Simulation summary

We ran r2SCAN molecular dynamics on a recoiling Ga atom in GaN (space group P63mc) (wurtzite structure, bonded to 4 N, 192-atom cell at 0 K, kicked about 3° off [000-1], 69° from pointing at a bonded neighbour, on a line that passes 0.2 Å from the N atom 3.2 Å ahead, one trajectory after a recoil of 51.4 eV) and found that its number of atoms left out of place (interstitial, shifted or on another element's site) is 2, its number of atoms that took a like atom's site is 0.00 and its final distance of the struck atom from its site is 0.0 Å.